DFT results

crystal  symmetry  method  energy relative to the composition-weighted average of ZnWO4 and MgWO4 in their P2/c forms [meV/atom]
monoclinic MgO16W4Zn3  C2, No. 5  PBEsol  -0.311